Calculated properties

- amorphous HfO2 surface bearing 6.7 OH groups per nm², reaction O-H* + InMe3 → O-InMe2* + CH4 (InMe3 = trimethylindium) at a full inhibitor layer of butanethiol (bound by BuSH + OH* → C4H9S* + H2O; 3.3 per nm²), in-plane cell area 1.19 nm², pressure of the gas 10 Pa: transition-state theory on optB88-vdW//r2SCAN+rVV10 (remark: not checked against measurements; one patch of a glass that a learned potential made; with estimated vibrations) Arrhenius activation energy of the reaction from the adsorbed state (250 °C) 0.68 eV, log10 of the rate constant of the reaction from the adsorbed state in s⁻¹ (250 °C) 6.6, log10 of the reverse rate constant in s⁻¹ (250 °C) -6.8, Arrhenius activation energy of desorption of the gaseous product (250 °C) 0.09 eV, log10 of the rate constant of desorption of the gaseous product in s⁻¹ (250 °C) 12.0, log10 of the reaction probability per collision (250 °C) -3.2
- bare Ru(0001) surface, reaction [C4H9S]* + Al(iBu)3 → iBu* + [C4H9S]Al(iBu)2 (Al(iBu)3 = triisobutylaluminium) at a full inhibitor layer of butanethiol (bound by BuSH → C4H9S* + ½ H2; 5.7 per nm²), less one molecule per cell,, 1.57 nm² supercell: optB88-vdW//r2SCAN+rVV10 (remark: not checked against measurements) reaction energy (from the separated reactants to the adsorbed products) 0.41 eV
- bare W(110) surface, reaction HfCpCl3 → C5H4Cl3Hf* + H* (by C-H scission; HfCpCl3 = trichloro(cyclopentadienyl)hafnium) at a full inhibitor layer of aniline (bound by aniline → C6H6N* + ½ H2; 2.7 per nm²), 1.48 nm² supercell: r2SCAN+rVV10 reacting C-H distance at the transition state 1.68 Å, reacting H-W distance at the transition state 2.00 Å, reacting C-W distance at the transition state 3.60 Å
- bare Mo(110) surface, reaction Al(iBu)3 → C12H26Al* + H* (by C-H scission; Al(iBu)3 = triisobutylaluminium) at a full inhibitor layer of butanethiol (bound by BuSH → C4H9S* + ½ H2; 5.9 per nm²), less one molecule per cell,, 1.54 nm² supercell: r2SCAN+rVV10 (remark: not checked against measurements; an unconfirmed saddle) transition-state energy (relative to the separated reactants) 0.73 eV, activation barrier (from the adsorbed state) 1.38 eV, shift of the transition-state energy by the inhibitor (inhibited less uninhibited surface, each at its best site) 3.29 eV
- bare Cu(111) surface, reaction Hf(NMe2)4 → C8H23HfN4* + H* (by C-H scission; Hf(NMe2)4 = tetrakis(dimethylamido)hafnium) at a full inhibitor layer of butanoic acid (bound by nPrCOOH → C4H7O2* + ½ H2; 6.1 per nm²), less one molecule per cell,, 1.48 nm² supercell: rev-vdW-DF2//r2SCAN+rVV10 (remark: not checked against measurements; a product has no bond to the surface, and might desorb; the inhibitors move aside, over an unknown barrier) reaction energy (from the separated reactants to the adsorbed products) 0.88 eV
- hydroxylated wurtzite ZnO(0001), with 5.6 bridging OH per nm², reaction [C6H6N]* + Hf(NMe2)4 → NMe2* + [C6H6N]Hf(NMe2)3 (Hf(NMe2)4 = tetrakis(dimethylamido)hafnium) at a full inhibitor layer of aniline (bound by aniline + OH* → C6H6N* + H2O; 4.9 per nm²), less one molecule per cell,, 1.44 nm² cell, gas at 10 Pa: transition-state theory on r2SCAN+rVV10 (remark: not checked against measurements; a higher saddle may lie on the way; a surface atom is drawn up, over an unknown barrier; no saddle was found; the polar slab has an unscreened field; the products lie above the transition state; with estimated vibrations) log10 of the reaction probability per collision (250 °C) -31.8
- dried amorphous SiO2 surface exposing strained Si sites (free OH density 1.4 nm⁻²), tricarbonyl(trimethylenemethane)ruthenium adsorbed on a full inhibitor layer of (dimethylamino)trimethylsilane (bound by SiMe3(NMe2) → SiC3H9* + C2H6N*; 0.7 per nm²), in-plane cell area 1.45 nm², pressure of the gas 10 Pa: transition-state theory on r2SCAN+rVV10 (remark: not checked against measurements; one patch of a glass that a learned potential made; the slab has a lower form; with estimated vibrations) log10 of the equilibrium fractional coverage by the intact molecule, ignoring reactions (250 °C) -7.3
- clean (100)-oriented TiN surface, reaction Ru(EtCp)(NC4H4) → C11H12NRu* + H* (by C-H scission, on the surface's metal atoms; Ru(EtCp)(NC4H4) = (ethylcyclopentadienyl)(pyrrolyl)ruthenium) at a full inhibitor layer of acetic acid (bound by AcOH → C2H3O2* + ½ H2; 5.6 per nm²), 1.78 nm² supercell: r2SCAN+rVV10 (remark: not checked against measurements; from a constrained structure, not a true saddle; its electronic state is in doubt) transition-state energy (relative to the separated reactants) 3.80 eV, activation barrier (from the adsorbed state) 4.40 eV, shift of the transition-state energy by the inhibitor (inhibited less uninhibited surface, each at its best site) 4.32 eV
- Si(100)-(2×1) with one Si–OH and one Si–H per dimer and all Si–OH sites along the same edge of the row, HfCl4 adsorbed on a full inhibitor layer of (dimethylamino)trimethylsilane (bound by SiMe3(NMe2) + H* → SiC3H9* + C2H7N; 3.4 per nm²), less one molecule per cell,, in-plane cell area 1.18 nm², pressure of the gas 10 Pa: transition-state theory on rev-vdW-DF2//r2SCAN+rVV10 (remark: not checked against measurements; with estimated vibrations) log10 of the equilibrium fractional coverage by the intact molecule, ignoring reactions (250 °C) -6.3
- amorphous WO3 with 4.1 OH per nm² (a model of tungsten's native oxide), reaction C2H5O* + H2O → EtOH + OH* at a full inhibitor layer of ethanol (bound by EtOH + OH* → C2H5O* + H2O; 3.4 per nm²), 1.46 nm² cell, gas at 10 Pa: transition-state theory on optB88-vdW//r2SCAN+rVV10 (remark: r2SCAN+rVV10 missed its lab check on layers' densities and losses; a lower path may exist; one patch of a glass that a learned potential made; the loss may only thin the layer) log10 of the net rate per site in s⁻¹, ignoring competing reactions (150 °C) -7.4, log10 of the net rate per site in s⁻¹, ignoring competing reactions (250 °C) -5.4, log10 of the net rate per site in s⁻¹, ignoring competing reactions (350 °C) -4.0, log10 of the net rate per site in s⁻¹, ignoring competing reactions (450 °C) -3.0
- β-Si3N4(0001) with 6.0 Si-H and 6.0 NH per nm², reaction N-H* + RuCp2 → N-Ru(C5H5)* + CpH (RuCp2 = bis(cyclopentadienyl)ruthenium), 1.50 nm² cell: optB88-vdW//r2SCAN+rVV10 (remark: not checked against measurements; other bonds change too) reaction energy (from the separated reactants to the separated products) 1.38 eV
- amorphous MoO3 with an OH density of 4.1 nm⁻², as a model of native Mo oxide, reaction [C4H10O3P]* + Ru(tmm)(CO)3 → [C4H10O3P]Ru(tmm)(CO)2* + CO (Ru(tmm)(CO)3 = tricarbonyl(trimethylenemethane)ruthenium) at a full inhibitor layer of butylphosphonic acid (bound by BuPO3H2 + OH* → PC4H10O3* + H2O; 3.4 per nm²), less one molecule per cell,, 1.46 nm² supercell: r2SCAN+rVV10 (remark: not checked against measurements; its electronic state is in doubt; may be too low, as electrons probably enter the slab's coarsely sampled conduction band; one patch of a glass that a learned potential made; the reference layer relaxed to a lower form) reaction energy (from the separated reactants to the adsorbed products) 0.74 eV, reaction energy (from the separated reactants to the separated products) 0.96 eV
- amorphous Al2O3 surface bearing 7.2 OH groups per nm², reaction GaCl3 → GaCl2* + Cl* at a full inhibitor layer of aniline (bound by aniline + OH* → C6H6N* + H2O; 4.5 per nm²), less one molecule per cell,, in-plane cell area 1.11 nm², pressure of the gas 10 Pa: transition-state theory on HSE06-D3(BJ)//r2SCAN+rVV10 (remark: not checked against measurements; from a constrained structure, not a true saddle; one patch of a glass that a learned potential made; the slab has a lower form; the top may be a constrained point on the way into the layer; with estimated vibrations) log10 of the rate constant of the reaction from the adsorbed state in s⁻¹ (250 °C) 10.4
- Ru(0001) surface covered by disordered RuO2 with 3.8 OH/nm² (Ru native-oxide model), tricarbonyl(1,3-cyclohexadiene)ruthenium adsorbed, 1.57 nm² supercell: transition-state theory on optB88-vdW//r2SCAN+rVV10 (remark: not checked against measurements; a lower, reacted state exists; its electronic state is in doubt; one patch of a glass that a learned potential made) Arrhenius activation energy of molecular desorption (250 °C) 0.95 eV, log10 of the rate constant of molecular desorption in s⁻¹ (150 °C) 6.5, log10 of the rate constant of molecular desorption in s⁻¹ (250 °C) 8.7, log10 of the rate constant of molecular desorption in s⁻¹ (350 °C) 10.1, log10 of the rate constant of molecular desorption in s⁻¹ (450 °C) 11.2
- distorted bare cubic TaN(100) surface, reaction Mo(cht)(CO)3 → C10H7MoO3* + H* (by C-H scission, on the surface's metal atoms; Mo(cht)(CO)3 = tricarbonyl(cycloheptatriene)molybdenum), 1.54 nm² supercell: RPBE//r2SCAN+rVV10 (remark: r2SCAN+rVV10 missed its lab check on barriers; a structure isn't fully relaxed; its electronic state is in doubt; the ideal slab's distortion is peculiar to this cell) transition-state energy (relative to the separated reactants) 0.11 eV
- native cobalt oxide, modelled as wurtzite CoO(0001) with 5.7 bridging OH/nm², MoCl5 adsorbed on a full inhibitor layer of 3-hexyne (bound by hexyne + H* → C6H11*; 2.8 per nm²), less one molecule per cell,, 1.40 nm² supercell: HSE06-D3(BJ)//r2SCAN+rVV10 (remark: not checked against measurements; includes a rearrangement of the surface) molecular adsorption energy (negative if bound) -2.50 eV
- Si0.5Ge0.5(100)(2×1) at 1 ML H coverage (one H on each dimer atom), (cyclopentadienyl)tris(dimethylamido)hafnium adsorbed, 1.22 nm² supercell: r2SCAN+rVV10 (remark: one random arrangement of the alloy) change in the cell's dipole moment on adsorption (positive if its positive end points outward) 0.17 e Å, zero-point correction to the adsorption energy 0.02 eV, harmonic entropy of adsorption (250 °C, 1 bar) -212 J/(mol K)
- hydroxylated hexagonal La2O3(0001), with 10.0 OH per nm², HfCl4 adsorbed on a full inhibitor layer of aniline (bound by aniline + OH* → C6H6N* + H2O; 3.3 per nm²), 1.20 nm² cell: transition-state theory on optB88-vdW//r2SCAN+rVV10 (remark: not checked against measurements; the slab has a lower form; the surface has many forms, and lower ones may exist; with estimated vibrations) Arrhenius activation energy of molecular desorption (250 °C) 0.71 eV, log10 of the rate constant of molecular desorption in s⁻¹ (150 °C) 10.8, log10 of the rate constant of molecular desorption in s⁻¹ (250 °C) 12.4